Simulation summary

formula & case & functional & remark & post-reaction bond distance R(Hf-O) of the newly formed bond [angstrom] \\
\hline
amorphous HfO2 with 6.7 OH per nm² & reaction O-H* + HfCp(NMe2)3 → O-Hf(C5H5)(NMe2)2* + HNMe2 (first ligand exchange), 1.19 nm² cell & r2SCAN+rVV10 & one patch of a glass that a learned potential made & 2.24 \\